* a-InGaZnO4 obtained at a quenching rate of 3 K ps⁻¹, H atom (of a hydroxyl; nearest O at 0.983 and 1.77 Å; its O has Zn at 1.96 Å (which has 4 O), In at 2.17 Å (6 O)) at interstitial H (charge +1; as a hydroxyl; nearest metals Zn at 2.3 Å, Ga at 2.4 Å, In at 2.5 Å, In at 2.8 Å and Zn at 3.0 Å): LAK on r²SCAN geometries (remark: such values missed their lab check, which had only other elements; a learned potential made the glass; includes a lasting rearrangement of the glass) ²H QCC (C_Q) 0.232 MHz, η_Q 0.07